Calculated properties

With ωB97M-V/SMD//B3LYP-D4 with no outer waters, we obtain for aqueous [Ru(C5H7O2)(H2O)4]²⁺ (octahedral, doublet, ligand bound by 2 carbonyl O; ligand, in any protonation state: acetylacetonate) a Wiberg bond order from Ru to the ligand's carbonyl O of 0.52, a lowest Ru–OH2 Wiberg bond index of 0.30 and a max. WBI(Ru–OH2) of 0.37.